| Compound | Symmetry | Case | Theory | Distance from Ti to its nearest atom (at the core, charge -1) [Å] | Löwdin charge of Ti (at the core, charge -1) [e] | Hirshfeld moment of Ti (at the core, charge -1) [μB] | Distance of its best site from the core's centre (charge -1) [Å] | Excess Voronoi volume of its best site in the clean core (charge -1) [%] |
|---|---|---|---|---|---|---|---|---|
| GaAs | F-43m | Ti_Ga substitutional defect at a 90° Shockley partial with As core, Burgers vector 1/6⟨112⟩, line along ⟨110⟩, glide plane (111), core structure: glide set, with the double-period reconstruction, one defect per 16.0 Å of line | r²SCAN | 2.35 | 0.88 | 0.18 | 0.5 | 3.0 |